| Crystal | Symmetry | Case | Functional | Remark | Result |
|---|---|---|---|---|---|
| 4H-SiC | P6₃mc | vacancy–P defect pair (Va(C)–P(C)), C(k) and C(k) sites, total magnetization 0 μ_B (q = +3) and 1 μ_B (q = +2) | HISS | the pair isn't bound at some charges | ΔQ (+3/+2) 1.75 amu^½ Å; peak atomic displacement for the +3/+2 charge-state pair 0.22 angstrom |
| zinc-blende SiGe | - | O–vacancy defect pair (Oᵢ–Va(Ge)), alloy with ordered site occupancy, spin-only moment 0 μ_B at charge state 0, 1 μ_B at charge state -1, higher-energy metastable configuration at charge state -1 | r2SCAN | - | ΔQ (0/-1) 2.50 amu^½ Å; peak atomic displacement for the 0/-1 charge-state pair 0.15 angstrom |
| diamond cubic Si | - | Si–As defect pair (Siᵢ–As(Si)), M_tot = 1 μ_B at q = 0, M_tot = 0 μ_B at q = -1 | HSE06 | it has rearranged away from the named sites | ΔQ (0/-1) 5.63 amu^½ Å; peak atomic displacement for the 0/-1 charge-state pair 0.61 angstrom |
| wurtzite GaN | P6₃mc | vacancy–Be defect pair (Va(N)–Be(Ga)), M_tot = 1 μ_B at q = +1, M_tot = 0 μ_B at q = 0 | r2SCAN | one charge is never the lowest (negative U) | ΔQ (+1/0) 3.49 amu^½ Å; peak atomic displacement for the +1/0 charge-state pair 0.23 angstrom |
| α-Al₂O₃ | - | substitutional Hg impurity at the Al site, M_tot = 1 μ_B at q = +2, M_tot = 2 μ_B at q = +1 | HSE06 | - | ΔQ (+2/+1) 1.64 amu^½ Å; peak atomic displacement for the +2/+1 charge-state pair 0.10 angstrom |
| bixbyite In2O3 | Ia-3 | Os on In's site, on the In site with 6 O neighbours at a mean 2.18 Å, net spin 3 μB at charge +2 and 2 μB at charge +1 | DD-r2SCAN | - | ΔQ (+2/+1) 1.57 amu^½ Å; peak atomic displacement for the +2/+1 charge-state pair 0.10 angstrom |
| beta-Si₃N₄ | - | H–vacancy defect pair (Hᵢ–Va(N)), at the N site with 3 Si neighbors (average distance 1.73 Å), spin moment 0 μB in the 0 charge state and 1 μB in the -1 charge state, with the -1 charge state in a metastable structure | DD-r2SCAN | one charge is never the lowest (negative U) | ΔQ (0/-1) 1.77 amu^½ Å; peak atomic displacement for the 0/-1 charge-state pair 0.23 angstrom |
| rutile TiO₂ | - | substitutional Co impurity at the Ti site, M_tot = 4 μ_B at q = -1, M_tot = 3 μ_B at q = -2 | HISS | the spin is unsure; depends on the cell's size | ΔQ (-1/-2) 1.06 amu^½ Å; peak atomic displacement for the -1/-2 charge-state pair 0.08 angstrom |
| cubic Y2O3 | Ia-3 | Ge on Y's site, on the Y site with 6 O neighbours at a mean 2.28 Å, net spin 1 μB at charge -2 and 0 μB at charge -3 | r2SCAN | - | ΔQ (-2/-3) 2.12 amu^½ Å; peak atomic displacement for the -2/-3 charge-state pair 0.13 angstrom |
| baddeleyite-type HfO₂ | - | H–Nb defect pair (Hᵢ–Nb(Hf)), spin-polarized, total moment 0 μB at charge state +2 and 1 μB at charge state +1, not the lowest-energy structure but a metastable one at charge state +1 | DD-r2SCAN | the pair isn't bound at some charges | ΔQ (+2/+1) 1.34 amu^½ Å; peak atomic displacement for the +2/+1 charge-state pair 0.12 angstrom |
| diamond-cubic Ge | - | substitutional Pd, M_tot = 1 μ_B at q = +1, M_tot = 0 μ_B at q = 0 | HSE06 | the spin is unsure | ΔQ (+1/0) 3.09 amu^½ Å; peak atomic displacement for the +1/0 charge-state pair 0.12 angstrom |
| alpha-quartz SiO₂ | P3₂21 | S–F defect pair (S(O)–F(O)), spin-polarized, total moment 1 μB at charge state 0 and 0 μB at charge state -1, not the lowest-energy structure but a metastable one at charge state 0 | HSE06 | it has rearranged away from the named sites; one charge is never the lowest (negative U) | ΔQ (0/-1) 9.05 amu^½ Å; peak atomic displacement for the 0/-1 charge-state pair 0.73 angstrom |
| Zn replacing Hf near the interface of an amorphous HfO₂ layer on amorphous InGaZnO₄ | - | site in the amorphous HfO₂ film, 0.5 Å off interface 2, CN = 8 (O) | HSE06 | one site in one model; a metastable level; includes a wider rearrangement of the stack; involves a charge at which the stack's own anions bond to each other; not converged with the cell's size; this method missed its lab check; includes rebonding | ΔQ (+2/+1) 5.7 amu^½ Å |